Calculated properties

three-step RhCp(CO)2/O2/H2 thermal ALD process for Rh on Rh(111), doses: 10 Pa for 2 s then 100 Pa for 10 s then 100 Pa for 10 s, with 5 s purges by a mean-field microkinetic model on optB88-vdW//rev-vdW-DF2 (worse than guessing on published processes) (remark: this model missed its lab check; the model has no sink for the precursor's carbon, so any that stays limits growth; self-limited growth) -> net Rh gain per ALD cycle at a substrate temperature of 100 °C 1.8 atoms/nm², net Rh gain per ALD cycle at a substrate temperature of 200 °C 11 atoms/nm², net Rh gain per ALD cycle at a substrate temperature of 300 °C 6.7 atoms/nm², net Rh gain per ALD cycle at a substrate temperature of 400 °C 4.3 atoms/nm²